When MgLaGa2Al (space group I-4m2) is calculated with DFT (LDA), the electronic DOS in a window of about ±0.4 eV centered on the Fermi energy is 0.407 states/eV per atom.
We ran DFT-r2SCAN on a (010) slab of Sc$_{4}$NS (space group C2/m, monoclinic) (5.0 Å film) and found that its electronic DOS in a window of about ±0.2 eV centered on the Fermi energy is 1.095 states/eV per atom.